We ran r²SCAN+rVV10 on I adsorbed on clean Ru(10-10), coverage 13.1 nm⁻² (0.92 nm² surface cell) (remark: a rebuilt layer, which a real surface needn't reach; from a provisional projection; its electronic state is in doubt; r2SCAN+rVV10's magnetism here may be an artefact) and found that its mean I-Ru ICOHP (added I bonded to 3 Ru) is -1.83 eV and its mean I-Ru bond order ICOBI (added I bonded to 3 Ru) is 0.32.